Computed values

At the HSE06 level, neutral interstitial Mn (Mn(i)) in rhombohedral Mn3WO6 (R-3, #148) (40-atom cell) (remark: not the ground state) shows a calculated widest band gap in the vicinity of the Fermi level of 1.594 eV, a calculated HOMO-LUMO gap of 1.594 eV, a total spin moment per cell of 63 μ_B and a largest local spin magnetic moment μ_spin of 4.392 μ_B.

At the PBE0 level, WO3 (P63/mcm) shows a calculated widest band gap in the vicinity of the Fermi level of 3.216 eV and a calculated HOMO-LUMO gap of 3.216 eV. As measured, WO3 (P21/c) has a band gap of 2.7 eV.

According to DD-r2SCANH, monoclinic LaAlGeO5 (C2/c, #15) has a calculated widest band gap in the vicinity of the Fermi level of 6.877 eV and a calculated HOMO-LUMO gap of 6.877 eV.

At the HSEsol level, the neutral S vacancy (VS) (4-fold site) in monoclinic RbAlS2 (C2, #5) (32-atom cell) shows a calculated widest band gap in the vicinity of the Fermi level of 3.096 eV and a calculated HOMO-LUMO gap of 3.096 eV.

At the HSE06 level, Sc replacing Sr (ScSr) (8-fold site) in orthorhombic strontium hafnate (Cmcm, #63) (1 in 8) shows a calculated widest band gap in the vicinity of the Fermi level of 4.468 eV, a calculated HOMO-LUMO gap of 1.048 eV, a total spin moment per cell of 1 μ_B and a largest local spin magnetic moment μ_spin of 0.740 μ_B. As measured, undoped SrHfO3 (cubic perovskite, Pm-3m) has a band gap of 6.1 eV.

According to r2SCAN+D3(BJ), triclinic bismuth trisulfide (P-1, #2) has a calculated widest band gap in the vicinity of the Fermi level of 0.919 eV and a calculated HOMO-LUMO gap of 0.919 eV. As measured, Bi2S3 (Pnma) has a band gap of 1.3 eV (298 K).

At the DD-r2SCANH level, S replacing Cl (SCl) in monoclinic ZrCl2I2 (P2/c, #13) (1 in 12) (remark: doubtful) shows a calculated widest band gap in the vicinity of the Fermi level of 2.225 eV.

According to TPSSh, triclinic Cd6SeTe5 (P1, #1) has a calculated widest band gap in the vicinity of the Fermi level of 1.294 eV and a calculated HOMO-LUMO gap of 1.294 eV.

At the LDA level, I replacing Se (ISe) (site 3 of 7) in triclinic Ga8TeSe7 (P1, #1) (1 in 14) shows a calculated widest band gap in the vicinity of the Fermi level of 0.441 eV and a calculated HOMO-LUMO gap of 0.000 eV.

At the HSE06 level, Sc replacing Hf (ScHf) in half-Heusler HfRhAs (1 in 8) shows a calculated widest band gap in the vicinity of the Fermi level of 0.950 eV and a calculated HOMO-LUMO gap of 0.000 eV.

According to HSE06+D3(BJ), Cu substituting for Ni in O1-NiO2 (P-3m1) (1 in 9) (remark: doubtful) has a calculated widest band gap in the vicinity of the Fermi level of 1.092 eV.

According to r2SCAN, the neutral Na vacancy (VNa) in monoclinic K3NaCu2As2 (Pm, #6) (32-atom cell) has a calculated widest band gap in the vicinity of the Fermi level of 1.303 eV and a calculated HOMO-LUMO gap of 0.000 eV.

According to SOGGA, B3 beryllium sulphide has a calculated widest band gap in the vicinity of the Fermi level of 2.808 eV and a calculated HOMO-LUMO gap of 2.808 eV. Measurements on it find a band gap of 5.5 eV.

According to PBEsol, As replacing P (AsP) in monoclinic lithium barium phosphate (1 in 6) has a calculated widest band gap in the vicinity of the Fermi level of 4.492 eV and a calculated HOMO-LUMO gap of 4.492 eV.

At the HSEsol level, Ge replacing Te (GeTe) in NiAs-type magnesium telluride (P63/mmc, #194) (1 in 24) shows a calculated widest band gap in the vicinity of the Fermi level of 0.879 eV, a calculated HOMO-LUMO gap of 0.879 eV, a total spin moment per cell of 2 μ_B and a largest local spin magnetic moment μ_spin of 0.515 μ_B. When undoped MgTe (phase not stated) is measured, the band gap is 3.49 eV.

According to PBEsol, rhombohedral Rb11RaK8Cu4Sb8 (R3m, #160) has a calculated widest band gap in the vicinity of the Fermi level of 0.765 eV and a calculated HOMO-LUMO gap of 0.000 eV.